First-principles data

Compound  System  Functional  Remark  Charge-state transition level (0/2-) under the CBM [eV]  Charge-state transition level (0/2-) referenced to the VBM [eV]
interstitial O in amorphous InGaZnO4  at a site where it rests at charge 0 as a peroxide ion, with O bonded to Ga at 1.84 Å, In at 2.18 Å, and O bonded to Zn at 1.98 Å, Zn at 2.02 Å  DD-PBE0  a learned potential made the glass; not checked against measurements, and a related check on crystals missed; one site in one model  1.40  2.20